DFT results

When SiCl/Mo(111) (lateral cell area: 1.2 nm²) is calculated with RPBE//rev-vdW-DF2 (remark: at best metastable in rev-vdW-DF2), the Ē_f per adsorbate (θ = 9.2 nm⁻², zero of energy: SiH4(g), HCl(g), H2(g)) is -1.78 eV and the Ē_f per adsorbate (θ = 11.6 nm⁻², zero of energy: SiH4(g), HCl(g), H2(g)) is -1.31 eV. We ran r2SCAN+rVV10//rev-vdW-DF2 on CHC/Co(0001) (lateral cell area: 0.85 nm²) (remark: not checked against measurements) and found that its E_form per adsorbate (mean, 1.2 nm⁻², reference states CH4(g), H2(g)) is 2.75 eV. We ran RPBE//rev-vdW-DF2 on N adatom overlayer on Ni/Si-terminated NiSi(111) (lateral cell area: 1.16 nm²) (remark: not checked against measurements) and found that its E_f per adsorbate at 0.9 nm⁻² (average, referenced to N2(g)) is -0.29 eV and its E_f per adsorbate at 3.5 nm⁻² (average, referenced to N2(g)) is -0.25 eV. When the NH adlayer on the Si-terminated ZrSi2(021) surface (c < a < b) (lateral cell area: 0.92 nm²) is calculated with RPBE//rev-vdW-DF2 (remark: not checked against measurements; the surface itself rearranges; may be far too high, as forms that rebuild the surface were set aside), the E_form per adsorbate (mean, 15.3 nm⁻², reference states NH3(g), H2(g)) is 0.13 eV and the E_form per adsorbate (mean, 16.4 nm⁻², reference states NH3(g), H2(g)) is 0.22 eV. We ran rev-vdW-DF2 on an adlayer of Cp on Si-terminated C54-TiSi2(111) (1.36 nm² cell) (remark: not checked against measurements) and found that its E_form per adsorbate (mean, 1.5 nm⁻², reference states CH4(g), H2(g)) is 5.46 eV, its E_form per adsorbate (mean, 2.2 nm⁻², reference states CH4(g), H2(g)) is 5.54 eV, its E_form per adsorbate (mean, 2.9 nm⁻², reference states CH4(g), H2(g)) is 5.58 eV, its E_form per adsorbate (mean, 3.7 nm⁻², reference states CH4(g), H2(g)) is 5.66 eV and its E_form per adsorbate (mean, 4.4 nm⁻², reference states CH4(g), H2(g)) is 5.78 eV. When N adatom overlayer on Al/Ir-terminated IrAl(110) (lateral cell area: 1.02 nm²) is calculated with r2SCAN+rVV10//rev-vdW-DF2 (remark: not checked against measurements; the surface itself rearranges), the E_f per adsorbate at 5.9 nm⁻² (average, referenced to N2(g)) is 0.10 eV and the E_f per adsorbate at 11.7 nm⁻² (average, referenced to N2(g)) is 0.27 eV. When an atomic H adlayer on Si-terminated TiSi(210) (b < c < a) (lateral cell area: 0.97 nm²) is calculated with RPBE//rev-vdW-DF2 (remark: not checked against measurements), the E_f per adsorbate at 1.0 nm⁻² (average, referenced to H2(g)) is -0.08 eV, the E_f per adsorbate at 4.1 nm⁻² (average, referenced to H2(g)) is -0.06 eV, the E_f per adsorbate at 6.2 nm⁻² (average, referenced to H2(g)) is 0.00 eV, the E_f per adsorbate at 8.2 nm⁻² (average, referenced to H2(g)) is 0.00 eV, the E_f per adsorbate at 10.3 nm⁻² (average, referenced to H2(g)) is 0.01 eV and the E_f per adsorbate at 12.3 nm⁻² (average, referenced to H2(g)) is 0.01 eV. When F-covered Ir(111) surface (atomic F adlayer) (lateral cell area: 1.03 nm²) is calculated with rev-vdW-DF2, the E_f per adsorbate at 1.0 nm⁻² (average, referenced to F2(g)) is -2.46 eV, the E_f per adsorbate at 3.9 nm⁻² (average, referenced to F2(g)) is -2.46 eV, the E_f per adsorbate at 5.8 nm⁻² (average, referenced to F2(g)) is -2.44 eV, the E_f per adsorbate at 7.8 nm⁻² (average, referenced to F2(g)) is -2.44 eV, the E_f per adsorbate at 9.7 nm⁻² (average, referenced to F2(g)) is -2.42 eV and the E_f per adsorbate at 11.6 nm⁻² (average, referenced to F2(g)) is -2.42 eV. We ran rev-vdW-DF2 on the (112) facet of tetragonal MoSi2, Si-terminated, with adsorbed SiCl (lateral cell area: 1.24 nm²) (remark: not checked against measurements) and found that its Ē_f per adsorbate (θ = 0.8 nm⁻², zero of energy: SiH4(g), HCl(g), H2(g)) is -1.10 eV and its Ē_f per adsorbate (θ = 9.7 nm⁻², zero of energy: SiH4(g), HCl(g), H2(g)) is -1.09 eV. We ran r2SCAN+rVV10//rev-vdW-DF2 on an adlayer of atomic O on Cu(111) (0.9 nm² cell) (remark: the surface itself rearranges; at best metastable in rev-vdW-DF2; may be too high, as it was run without spin; may be far too high, as forms that rebuild the surface were set aside) and found that its E_f per adsorbate at 10.0 nm⁻² (average, referenced to O2(g)) is -1.49 eV. We ran r2SCAN+rVV10//rev-vdW-DF2 on an adlayer of atomic B on Rh(211) (1.07 nm² cell) (remark: the surface itself rearranges; the slab's lower magnetic state isn't used) and found that its E_form per adsorbate (mean, 3.7 nm⁻², reference states BH3(g), H2(g)) is -2.17 eV, its E_form per adsorbate (mean, 9.4 nm⁻², reference states BH3(g), H2(g)) is -2.03 eV, its E_form per adsorbate (mean, 10.3 nm⁻², reference states BH3(g), H2(g)) is -2.02 eV, its E_form per adsorbate (mean, 16.9 nm⁻², reference states BH3(g), H2(g)) is -1.71 eV, its E_form per adsorbate (mean, 20.6 nm⁻², reference states BH3(g), H2(g)) is -1.60 eV and its E_form per adsorbate (mean, 22.5 nm⁻², reference states BH3(g), H2(g)) is -1.58 eV. When Mo/N-terminated β-Mo2N(001) covered with atomic carbon (lateral cell area: 1.08 nm²) is calculated with rev-vdW-DF2 (remark: not checked against measurements), the E_form per adsorbate (mean, 0.9 nm⁻², reference states CH4(g), H2(g)) is 0.55 eV, the E_form per adsorbate (mean, 3.7 nm⁻², reference states CH4(g), H2(g)) is 0.67 eV and the E_form per adsorbate (mean, 5.6 nm⁻², reference states CH4(g), H2(g)) is 0.86 eV. When an adlayer of atomic O on Si-terminated MnP-type RhSi(011) (axes b < a < c) (1.58 nm² cell) is calculated with optB88-vdW//rev-vdW-DF2 (remark: not checked against measurements; the surface itself rearranges; at best metastable in rev-vdW-DF2; may be far too high, as forms that rebuild the surface were set aside), the E_f per adsorbate at 15.2 nm⁻² (average, referenced to O2(g)) is -2.30 eV. When the (112) facet of tetragonal WSi2, Si-terminated, with adsorbed CH3O (lateral cell area: 1.24 nm²) is calculated with RPBE//rev-vdW-DF2 (remark: not checked against measurements; the surface itself rearranges; may be far too high, as forms that rebuild the surface were set aside), the Ē_f per adsorbate (θ = 11.3 nm⁻², zero of energy: CH4(g), H2O(g), H2(g)) is 1.36 eV. We ran rev-vdW-DF2 on CH3C on Ti5Si3(0001) with mixed Si/Ti termination (lateral cell area: 1.44 nm²) (remark: not checked against measurements; at best metastable in rev-vdW-DF2; a forced packing, past saturation; the program warned about an electronic state) and found that its E_form per adsorbate (mean, 9.7 nm⁻², reference states CH4(g), H2(g)) is 2.00 eV. When an adlayer of NH2 on the Al termination of Al3Ti(110) (lateral cell area: 1.4 nm²) is calculated with optB88-vdW//rev-vdW-DF2 (remark: not checked against measurements; the surface itself rearranges; may be far too high, as forms that rebuild the surface were set aside), the E_form per adsorbate (mean, 12.9 nm⁻², reference states NH3(g), H2(g)) is -0.79 eV and the E_form per adsorbate (mean, 15.0 nm⁻², reference states NH3(g), H2(g)) is -0.48 eV. We ran r2SCAN+rVV10//rev-vdW-DF2 on CN on NiAl(110) with mixed Al/Ni termination (lateral cell area: 0.94 nm²) (remark: not checked against measurements) and found that its Ē_f per adsorbate (θ = 1.1 nm⁻², zero of energy: CH4(g), NH3(g), H2(g)) is 2.38 eV, its Ē_f per adsorbate (θ = 3.2 nm⁻², zero of energy: CH4(g), NH3(g), H2(g)) is 2.46 eV, its Ē_f per adsorbate (θ = 4.3 nm⁻², zero of energy: CH4(g), NH3(g), H2(g)) is 2.44 eV, its Ē_f per adsorbate (θ = 6.4 nm⁻², zero of energy: CH4(g), NH3(g), H2(g)) is 2.51 eV, its Ē_f per adsorbate (θ = 8.5 nm⁻², zero of energy: CH4(g), NH3(g), H2(g)) is 2.74 eV and its Ē_f per adsorbate (θ = 9.6 nm⁻², zero of energy: CH4(g), NH3(g), H2(g)) is 2.89 eV. We ran r2SCAN+rVV10//rev-vdW-DF2 on an adlayer of acac on Si-terminated NiSi2(111) (1.15 nm² cell, acac: acetylacetonate) (remark: not checked against measurements) and found that its Ē_f per adsorbate (θ = 0.9 nm⁻², zero of energy: CH4(g), H2O(g), H2(g)) is 4.54 eV, its Ē_f per adsorbate (θ = 1.7 nm⁻², zero of energy: CH4(g), H2O(g), H2(g)) is 4.61 eV, its Ē_f per adsorbate (θ = 2.6 nm⁻², zero of energy: CH4(g), H2O(g), H2(g)) is 4.80 eV, its Ē_f per adsorbate (θ = 3.5 nm⁻², zero of energy: CH4(g), H2O(g), H2(g)) is 4.97 eV, its Ē_f per adsorbate (θ = 4.3 nm⁻², zero of energy: CH4(g), H2O(g), H2(g)) is 5.05 eV and its Ē_f per adsorbate (θ = 5.2 nm⁻², zero of energy: CH4(g), H2O(g), H2(g)) is 5.23 eV. When SiF adsorbed on Ru/Si-terminated CsCl-type RuSi(110) (lateral cell area: 0.97 nm²) is calculated with optB88-vdW//rev-vdW-DF2 (remark: not checked against measurements; the surface itself rearranges; at best metastable in rev-vdW-DF2), the Ē_f per adsorbate (θ = 14.4 nm⁻², zero of energy: HF(g), SiH4(g), H2(g)) is -1.11 eV. We ran optB88-vdW//rev-vdW-DF2 on N(CH3)2 on HfN(100) with mixed Hf/N termination (lateral cell area: 1.03 nm²) (remark: not checked against measurements; a forced packing, past saturation; the program warned about an electronic state) and found that its Ē_f per adsorbate (θ = 6.8 nm⁻², zero of energy: CH4(g), NH3(g), H2(g)) is 1.26 eV and its Ē_f per adsorbate (θ = 7.8 nm⁻², zero of energy: CH4(g), NH3(g), H2(g)) is 2.05 eV. When an adlayer of Me-amd on Si-terminated CoSi2(111) (1.49 nm² cell, Me-amd: N,N'-dimethylacetamidinate) is calculated with RPBE//rev-vdW-DF2 (remark: not checked against measurements; at best metastable in rev-vdW-DF2; a forced packing, past saturation), the Ē_f per adsorbate (θ = 4.7 nm⁻², zero of energy: CH4(g), NH3(g), H2(g)) is 7.02 eV. We ran rev-vdW-DF2 on an adlayer of acac on Si-terminated PtSi(011) (axes b < a < c) (1.58 nm² cell, acac: acetylacetonate) (remark: not checked against measurements; the program warned about an electronic state) and found that its Ē_f per adsorbate (θ = 2.5 nm⁻², zero of energy: CH4(g), H2O(g), H2(g)) is 3.42 eV. We ran optB88-vdW//rev-vdW-DF2 on an adlayer of acac on the Al/Rh-terminated RhAl(110) surface (1.01 nm² cell, acac: acetylacetonate) (remark: not checked against measurements) and found that its Ē_f per adsorbate (θ = 1.0 nm⁻², zero of energy: CH4(g), H2O(g), H2(g)) is 3.98 eV, its Ē_f per adsorbate (θ = 2.0 nm⁻², zero of energy: CH4(g), H2O(g), H2(g)) is 3.88 eV, its Ē_f per adsorbate (θ = 3.0 nm⁻², zero of energy: CH4(g), H2O(g), H2(g)) is 3.85 eV and its Ē_f per adsorbate (θ = 4.0 nm⁻², zero of energy: CH4(g), H2O(g), H2(g)) is 4.10 eV. When Ru(0001) bearing a Cp adlayer (lateral cell area: 1.59 nm²) is calculated with rev-vdW-DF2 (remark: not checked against measurements; lies above a mixture of thinner and denser layers in rev-vdW-DF2), the E_form per adsorbate (mean, 3.8 nm⁻², reference states CH4(g), H2(g)) is 4.50 eV. When the CH3C* adlayer on ε-TaN(10-11) (N termination) (lateral cell area: 1.12 nm²) is calculated with r2SCAN+rVV10//rev-vdW-DF2 (remark: not checked against measurements; the surface itself rearranges; at best metastable in rev-vdW-DF2; lies above a mixture of thinner and denser layers in rev-vdW-DF2), the E_form per adsorbate (mean, 8.9 nm⁻², reference states CH4(g), H2(g)) is 2.39 eV. We ran r2SCAN+rVV10//rev-vdW-DF2 on an adlayer of CH3O on the Si termination of TaSi2(10-12) (lateral cell area: 1.53 nm²) (remark: not checked against measurements; the surface itself rearranges) and found that its Ē_f per adsorbate (θ = 9.2 nm⁻², zero of energy: CH4(g), H2O(g), H2(g)) is 0.24 eV. We ran rev-vdW-DF2 on an adlayer of CN on Al-terminated RuAl(100) (1.07 nm² cell) (remark: not checked against measurements; at best metastable in rev-vdW-DF2; may be far too high, as forms that rebuild the surface were set aside) and found that its Ē_f per adsorbate (θ = 14.9 nm⁻², zero of energy: CH4(g), NH3(g), H2(g)) is 3.20 eV. When C2H5/Pt(111) (lateral cell area: 1.29 nm²) is calculated with optB88-vdW//rev-vdW-DF2, the E_form per adsorbate (mean, 0.8 nm⁻², reference states CH4(g), H2(g)) is 0.65 eV, the E_form per adsorbate (mean, 3.1 nm⁻², reference states CH4(g), H2(g)) is 0.67 eV, the E_form per adsorbate (mean, 3.9 nm⁻², reference states CH4(g), H2(g)) is 0.69 eV, the E_form per adsorbate (mean, 4.7 nm⁻², reference states CH4(g), H2(g)) is 0.71 eV, the E_form per adsorbate (mean, 5.4 nm⁻², reference states CH4(g), H2(g)) is 0.75 eV and the E_form per adsorbate (mean, 6.2 nm⁻², reference states CH4(g), H2(g)) is 0.89 eV. We ran optB88-vdW//rev-vdW-DF2 on adsorbed layer of Nb atoms on Si-terminated NbSi2(10-12) (lateral cell area: 1.53 nm²) (remark: not checked against measurements; the surface itself rearranges; lies above a mixture of thinner and denser layers in rev-vdW-DF2) and found that its ΔE_f per adsorbate at 2.6 nm^-2 vs. Nb(s), mean is 0.26 eV. When an adlayer of atomic Si on Si-terminated Mo3Si(110) (1.35 nm² cell) is calculated with RPBE//rev-vdW-DF2 (remark: not checked against measurements; at best metastable in rev-vdW-DF2), the E_form per adsorbate (mean, 20.7 nm⁻², reference states SiH4(g), H2(g)) is 0.19 eV. We ran rev-vdW-DF2 on an adlayer of acac on Al-terminated θ-CuAl2(001) (1.46 nm² cell, acac: acetylacetonate) (remark: not checked against measurements; the surface itself rearranges; a forced packing, past saturation) and found that its Ē_f per adsorbate (θ = 4.8 nm⁻², zero of energy: CH4(g), H2O(g), H2(g)) is 3.97 eV and its Ē_f per adsorbate (θ = 5.5 nm⁻², zero of energy: CH4(g), H2O(g), H2(g)) is 4.80 eV. We ran RPBE//rev-vdW-DF2 on an adlayer of N(CH3)2 on Al-terminated γ-TiAl(110) (lateral cell area: 1.37 nm²) (remark: not checked against measurements) and found that its Ē_f per adsorbate (θ = 5.1 nm⁻², zero of energy: CH4(g), NH3(g), H2(g)) is 2.52 eV and its Ē_f per adsorbate (θ = 5.8 nm⁻², zero of energy: CH4(g), NH3(g), H2(g)) is 2.79 eV.